First-principles data

LDA run on TaNbC2 [P-6m2], Sn substituting for Nb, 1 in 8 (remark: doubtful) finished: density of states within about 0.4 eV of the Fermi energy = 0.353 states/eV per atom
sX-LDA run on Mg2PtSn [P4/mmm], Al substituting for Pt, 1 in 8 finished: density of states within about 0.4 eV of the Fermi energy = 0.306 states/eV per atom
PBEsol run on WNbTa2Si8 [P2/m, No. 10], hafnium dopant on a tantalum site (site 2 of 2), 1 in 8 (remark: doubtful) finished: density of states within about 0.4 eV of the Fermi energy = 0.263 states/eV per atom
r2SCAN run on AlPd5Y [P4/mmm, No. 123], silver dopant on a palladium site (12-fold site), 1 in 20 finished: density of states within about 0.4 eV of the Fermi energy = 0.276 states/eV per atom
LDA run on FeB [Cmcm, No. 63], zinc dopant on an iron site, 1 in 12 finished: density of states within about 0.4 eV of the Fermi energy = 0.776 states/eV per atom, spin polarization near the Fermi level = -35.66 %, total magnetization of the cell = 7.852 μ_B, largest single-site spin moment (m_max) = 0.934 μ_B
WC run on ordered Nb5Mo0.5W0.5Sn2 [I-42m, No. 121] finished: density of states within about 0.4 eV of the Fermi energy = 1.024 states/eV per atom
LDA run on Cu2GeTe3 [P1, No. 1], neutral tellurium antisite on the germanium site (site 1 of 4), 24-atom cell finished: density of states within about 0.4 eV of the Fermi energy = 0.305 states/eV per atom
rVV10 run on HgGeTe [P3m1], Ga substituting for Hg, 16.7% Ga finished: density of states within about 0.4 eV of the Fermi energy = 0.283 states/eV per atom